an O vacancy with added H near the interface of amorphous HfO2 on amorphous SiO2, 0.3 Å into the amorphous HfO2 from interface 1; HISS (remark: one site in one model; its depth differs with its charge; not checked against measurements); binding energy E$_b$ referenced to an isolated H atom, positive for a bound state, for the Fermi level at the conduction band minimum of amorphous HfO$_2$: 4.27 eV
N substituting for O, with extra H, close to the interface of amorphous Al$_2$O$_3$ with bixbyite-type In$_2$O$_3$(001), distance to interface 1: 7.2 Å, bixbyite In$_2$O$_3$ side; r²SCAN (remark: one site in one model; the passivant doesn't stay bonded at the defect; not checked against measurements); E$_{bind}$ of H (isolated-atom reference, positive = stable against loss of the atom), same charge +2 with and without the atom: 3.26 eV; E$_{bind}$ of H (isolated-atom reference, positive = stable against loss of the atom), same charge +1 with and without the atom: 3.90 eV
In dangling bond (backed by two P and one O) with added H near the interface of Al2O3 on In-terminated InP(001), depth 0.4 Å in InP from interface 1, upper cation-terminated InP(001)/Al$_2$O$_3$ interface; HSE06 (remark: one site in one model; includes a wider rearrangement of the stack; a lower structure may be missing; not checked against measurements); binding energy (BE) relative to gas-phase atomic H (E$_F$ − E$_{VBM}$ = 0 in InP, positive means bound): 1.45 eV; binding energy relative to an isolated H atom with the Fermi level at midgap of InP (positive = bound): 2.11 eV
model 3 of the SiO$_2$/Si(001) interface, Si dangling bond (backed by three Si, a centre of the Pb family) with added H near the interface, 0.9 Å deep in Si, measured from interface 1; HSE06 (remark: one site in one model; a lower structure may be missing; this method missed its lab check); E$_{bind}$ of H (isolated-atom reference, positive = stable against loss of the atom), same charge 0 with and without the atom: 3.44 eV; energy gained on binding a free hydrogen atom when the Fermi level lies at the valence band maximum of silicon: 3.44 eV; energy required to remove H as a free atom with E$_F$ at the center of the Si bandgap: 3.44 eV; BE relative to gas-phase atomic H (E$_C$ − E$_F$ = 0 in Si, positive = favorable binding): 3.16 eV
Si dangling bond (backed by two Si and one Ge) with added H near the interface of SiO2 on Si0.75Ge0.25(110) strained to Si, 0.9 Å from interface 2 on the Si$_{0.75}$Ge$_{0.25}$ side; HISS (remark: one site in one model; a lower structure may be missing; the same calculation in HSE06 missed its lab check); E$_{bind}$ of H (isolated-atom reference, positive = stable against loss of the atom), same charge 0 with and without the atom: 3.39 eV; binding energy (BE) relative to gas-phase atomic H (E$_F$ − E$_{VBM}$ = 0 in Si$_{0.75}$Ge$_{0.25}$, positive means bound): 3.36 eV; binding energy relative to an isolated H atom with the Fermi level at midgap of Si$_{0.75}$Ge$_{0.25}$ (positive = bound): 3.39 eV; H binding energy E$_b$ (free-atom reference, positive if bound, E$_F$ at the Si$_{0.75}$Ge$_{0.25}$ CBM): 3.39 eV
O vacancy with added H near the interface of HfO2/SiO2 on Si0.75Ge0.25(001) strained to Si, interface 1: top Si$_{0.75}$Ge$_{0.25}$(001) face/a-SiO$_2$, site 0.1 Å into the SiO$_2$; HISS (remark: one site in one model; not checked against measurements); E$_{bind}$ of H (isolated-atom reference, positive = stable against loss of the atom), same charge 0 with and without the atom: 1.38 eV; E$_{bind}$ of H (isolated-atom reference, positive = stable against loss of the atom), same charge -1 with and without the atom: 3.66 eV; binding energy (BE) relative to gas-phase atomic H (E$_F$ − E$_{VBM}$ = 0 in Si$_{0.75}$Ge$_{0.25}$, positive means bound): 2.15 eV; binding energy relative to an isolated H atom with the Fermi level at midgap of Si$_{0.75}$Ge$_{0.25}$ (positive = bound): 1.56 eV; H binding energy E$_b$ (free-atom reference, positive if bound, E$_F$ at the Si$_{0.75}$Ge$_{0.25}$ CBM): 1.67 eV
carbon dangling bond (three silicon neighbors) with added hydrogen near the interface between SiO$_2$ and the polar faces of 4H-SiC (model 3), in the 4H-SiC, 0.9 Å away from interface 2 with SiO$_2$, C face (000$\bar{1}$); HSE06 (remark: one site in one model; a lower structure may be missing; this method missed its lab check); E$_{bind}$ of H (isolated-atom reference, positive = stable against loss of the atom), same charge 0 with and without the atom: 4.49 eV; energy gained on binding a free H atom with the Fermi level at the top of the 4H-SiC valence band: 4.49 eV; H binding energy E$_b$ (free-atom reference, positive if bound, E$_F$ at 4H-SiC midgap): 4.49 eV; binding energy relative to an isolated H atom with the Fermi level at the conduction band minimum of 4H-SiC (positive = bound): 3.17 eV
O vacancy with added H near the amorphous Al$_2$O$_3$/amorphous InGa$_3$Zn$_2$O$_8$ interface, 0.7 Å into the a-Al$_2$O$_3$ from interface 1; HISS (remark: one site in one model; a lower structure may be missing; the passivant doesn't stay bonded at the defect; includes a wider rearrangement of the stack; not checked against measurements); energy gain on capture of a free H atom (positive if bound), Fermi level at the a-InGa$_3$Zn$_2$O$_8$ valence band maximum: 6.84 eV; energy gain on capture of a free H atom (positive if bound), Fermi level at the centre of the a-InGa$_3$Zn$_2$O$_8$ gap: 4.94 eV; binding energy E$_b$ referenced to an isolated H atom, positive for a bound state, for the Fermi level at the conduction band minimum of amorphous InGa$_3$Zn$_2$O$_8$: 3.03 eV
As on Ga's site with added H near the interface of Al2O3 on As-terminated In0.5Ga0.5As(001), depth 8.3 Å in the In$_{0.5}$Ga$_{0.5}$As, upper As-terminated (001) face against Al$_2$O$_3$, interface 1; HSE06 (remark: one site in one model; the passivant doesn't stay bonded at the defect; not checked against measurements); E$_{bind}$ of H (isolated-atom reference, positive = stable against loss of the atom), same charge +1 with and without the atom: 2.11 eV; binding energy (BE) relative to gas-phase atomic H (E$_F$ − E$_{VBM}$ = 0 in In$_{0.5}$Ga$_{0.5}$As, positive means bound): 1.90 eV; binding energy relative to an isolated H atom with the Fermi level at midgap of In$_{0.5}$Ga$_{0.5}$As (positive = bound): 2.11 eV; H binding energy E$_b$ (free-atom reference, positive if bound, E$_F$ at the In$_{0.5}$Ga$_{0.5}$As CBM): 2.03 eV
W on Ga's site with added H near the interface of amorphous SiO2 on amorphous InGaZnO4, 2.7 Å into the amorphous InGaZnO4 from interface 1; r²SCAN (remark: one site in one model; includes a wider rearrangement of the stack; an unsure charge correction; the passivant doesn't stay bonded at the defect; its depth differs with its charge; not checked against measurements); energy gain on capture of a free H atom (positive if bound), Fermi level at the a-InGaZnO$_4$ valence band maximum: 4.48 eV; energy gain on capture of a free H atom (positive if bound), Fermi level at the centre of the a-InGaZnO$_4$ gap: 3.72 eV; binding energy E$_b$ referenced to an isolated H atom, positive for a bound state, for the Fermi level at the conduction band minimum of amorphous InGaZnO$_4$: 2.97 eV
N dangling bond (backed by three Ga) with added H near the interface of SiO2 on the polar faces of Al0.25Ga0.75N, distance from interface 2 1.1 Å, within Al$_{0.25}$Ga$_{0.75}$N, (000$\bar{1}$) N-face in contact with SiO$_2$; HISS (remark: one site in one model; a lower structure may be missing; not checked against measurements); E$_{bind}$ of H (isolated-atom reference, positive = stable against loss of the atom), same charge 0 with and without the atom: 4.68 eV; binding energy relative to an isolated H atom with the Fermi level at midgap of Al$_{0.25}$Ga$_{0.75}$N (positive = bound): 4.68 eV; H binding energy E$_b$ (free-atom reference, positive if bound, E$_F$ at the Al$_{0.25}$Ga$_{0.75}$N CBM): 2.47 eV
Cl on S's site with added H near the interface of amorphous HfO2 on monolayer MoS2, d = 1.3 Å from interface 1 into ML MoS$_2$; HISS (remark: one site in one model; not checked against measurements); E$_{bind}$ of H (isolated-atom reference, positive = stable against loss of the atom), same charge +1 with and without the atom: 3.49 eV; binding energy (positive if bound) relative to a free H atom (Fermi level at the VBM of monolayer MoS2): 4.90 eV; binding energy (positive if bound) relative to a free H atom (Fermi level at mid-gap of monolayer MoS2): 3.83 eV